Computed values

[PBEsol ΔSCF on r²SCAN geometries] GaAs, tin-magnesium pair (Sn_Ga–Mg_Ga), charge 0, atom: As with 2 Ga at 2.43 Å, 1 Mg at 2.55 Å and 1 Sn at 2.57 Å, 2.6 Å from the defect (remark: such values missed their lab check; one k-point can split like atoms by about 0.3 eV): core-level As 3d binding-energy shift (relative to the perfect crystal) = -0.13 eV
[HSE06 on r²SCAN geometries] amorphous multicomponent oxide with In, Ga and Zn cations in a mole ratio of 3:2:1, Ga atom (bonded to 4 O at 1.81 to 1.90 Å), pristine structure from quench run 7 (remark: such values missed their lab check; a learned potential made the glass; the sign means little, as η is near 1): quadrupole coupling C_Q of ⁷¹Ga = 13.9 MHz
[r2SCAN] fluorine substituting for oxygen in amorphous indium gallium zinc oxide (In:Ga:Zn = 1:4:1), at the oxygen site whose three bonds to gallium measured 1.83, 1.87 and 1.97 Å before defect formation (remark: a learned potential made the glass; not checked against measurements; one site in one model): Fermi level, counted upwards from the conduction band minimum, at which the ion takes two electrons and parts into a neutral O vacancy and a distant ion (charge +1) = 0.62 eV
[optB88-vdW on rev-vdW-DF2 geometries] pristine Ta(110), ordered monolayer of the phosphonic acid C18H39O3P (R-PO(OH)2 → RPO3H* + ½ H2, R = octadecyl) (remark: not checked against measurements; a small difference, which magnifies errors): reaction energy per added molecule (on going from 4.35 to 5.21 per nm², negative if favourable) = -5.0 eV
[RPBE//r²SCAN+rVV10] α-cristobalite SiO2(101) with 4.9 Q3 silanols (single Si-OH) per nm², reaction O-SbCl2* + H → O-SbCl* + HCl (ligand's removal by a hydrogen atom; following O-H* + SbCl3 → O-SbCl2* + HCl; the grafted Sb is bonded to one O of the surface), 1.63 nm² surface cell (remark: not checked against measurements): activation barrier (from the adsorbed state) = 0.03 eV, transition-state energy (relative to the separated reactants) = 0.10 eV, reverse barrier (from the adsorbed products) = 1.09 eV, overall barrier (largest rise from any state to a later one, desorption included) = 0.10 eV
[r2SCAN] zinc-blende CdTe (space group F-43m), vacancy of Te next to a vacancy of Te, in its lowest form at each charge (remark: not checked against measurements): relaxation volume (charge +2, Fermi level at the valence band top) = 22.8 Å³, relaxation volume (charge +2, Fermi level at the conduction band bottom) = 48.3 Å³, slope of the formation energy with tensile biaxial strain in the (001) plane (charge +2, Fermi level at the valence band top, minimum over orientations) = -46 meV/%, slope of the formation energy with tensile biaxial strain in the (001) plane (charge +2, Fermi level at the valence band top, maximum over orientations) = -33 meV/%, slope of the formation energy with tensile strain under uniaxial stress along [110] (charge +2, Fermi level at the valence band top, minimum over orientations) = -33 meV/%, slope of the formation energy with tensile strain under uniaxial stress along [110] (charge +2, Fermi level at the valence band top, maximum over orientations) = -10 meV/%
[r²SCAN+rVV10] an adatom of Ni on free-standing monolayer GeS (puckered) (remark: the same atoms are lower as another defect; not checked against measurements): binding energy of the free neutral atom to the sheet (positive if bound) = 3.46 eV
[DD-PBE0 + transition-state theory with r²SCAN prefactors] H at an O vacancy site in amorphous In Si oxide with In and Si in the atomic ratio 5:1, averaged over sites (remark: a learned potential made the glass; not checked against measurements; in r2SCAN it would probably ionise first at some sites): log10 of the lowest-barrier hop's rate per second (charge +1, H moves among the metals, at 100 °C) = -5.1, log10 of the lowest-barrier hop's rate per second (charge +1, H moves among the metals, at 250 °C) = 0.1, log10 of the lowest-barrier hop's rate per second (charge +1, H moves among the metals, at 400 °C) = 3.1
[r²SCAN with HSE06 band edges] cuprite Cu2O, interstitial manganese atom (Mn_i), optimal growth conditions for doping, Mn at -3.22 eV on a chemical-potential scale where the pure element is 0 (remark: a lower state may be missing; the guest may have taken a host atom's site; not checked against measurements): formation energy with Fermi level at valence band top (charge +1) = 3.18 eV, formation energy with Fermi level in mid gap = 4.19 eV
[r²SCAN+rVV10] polar Pca2₁ phase of HfO2 with 6.25 cat.% Tm and compensating vacancies on 1.56% of O sites, no applied stress, one quasirandom Hf30Tm2O63 supercell, single-domain homogeneous reversal by way of the T phase (P4_2/nmc) (remark: the tetragonal structure is distorted; 4f levels left out): volume per cation site (at the transition state) = 33.46 Å³, theoretical band gap (at the transition state) = 4.42 eV
[DD-PBE0 on HSE06 geometries] o-HfO2 (space group Pca21, #29), tantalum-aluminum pair (Ta_Hf–Al_Hf), charge +1, spin 1/2, about C1 symmetry, nucleus: Al with 6 O at 1.91 to 1.99 Å, part of the defect, 1.95 Å from the atom with the most spin (remark: the electron may be partly the host's own; the isotropic part lacks core polarization): isotropic ²⁷Al hyperfine coupling a = -26.0 MHz, axial ²⁷Al hyperfine coupling b (A∥ = a + 2b) = 0.88 MHz
[B3LYP-D4/C-PCM with no outer waters] aqueous-phase [Te(C3H3O4)(OH)3], seesaw, singlet, ligand bound by 1 carboxyl O, protonated at carboxyl O; ligand, in any protonation state: malonate: O-H bond length of the most positive H = 0.976 Å, zero-point energy = 278.0 kJ/mol, coordination number of Te = 4